DFT results

GaAl2SbP2 in Cm was studied in DFT-PBEsol (remark: without LO-TO splitting), where its maximum zone-center phonon frequency (no LO-TO splitting) equals 435 1/cm.
Within MACE-MPA-0+D3(BJ) (machine-learned potential), YHBrI in P63mc is found to have a heat of formation of -1.67 eV per atom.
Within DFT-PBEsol, cubic perovskite BaMoO3 (-2% uniaxial strain parallel to [111]) is found to have an atomic volume of 12.8 Å3/atom.
CrAgSe4 in P2/m was studied in DFT-PBEsol, where its net magnetic moment μ equals 0.00 Bohr magnetons per atom.
ZrSnPtS6 in P3m1 was studied in rVV10, where its second-order elastic constant C13 equals 18.16 GPa, its second-order elastic constant C33 equals 37.45 GPa, its second-order elastic constant C44 equals 12.12 GPa and its νH equals 0.250.
Tl2HSI in P4mm was studied in DFT (r2SCAN), where its atomic volume equals 30.0 Å3/atom.
LuTaN2 in P63/mmc was studied in DFT (r2SCAN), where its atomic volume equals 11.5 Å3/atom.
Within HSEsol, L12 CrPd3 in Pm-3m (remark: not the ground state) is found to have an atomic volume of 14.5 Å3/atom.
HfZrCGe in P-6m2 was studied in TM, where its atomic volume equals 15.9 Å3/atom.
Ni4AlAs3 in P-6m2 was studied in DFT-PBEsol, where its heat of formation equals -0.36 eV per atom.
Within hybrid DFT (HSE06), ScCuSe2 in C2/m is found to have a calculated electronic band gap of 1.56 eV.
Ag3Ga in Pm-3m ((111) plane strained biaxially by +1.6%) was studied in WC+SOC, where its calculated electronic band gap equals 0.00 eV.
Within DFT (r2SCAN), W2Mo2Al3Pt in Cmm2 is found to have a calculated electronic band gap of 0.00 eV.
Within PET-OMat-S (machine-learned potential), ZrIn2Al in I4/mmm is found to have a B0 of 84 GPa.
Within BLYP, Na2Ga2OSe3 in C2 (remark: doubtful: it includes the strain energy of another functional's geometry) is found to have a heat of formation of -1.13 eV per atom.
ordered Zr1.5Hf0.5Cu in P4/mmm was studied in DFT-PBEsol, where its calculated electronic band gap equals 0.00 eV.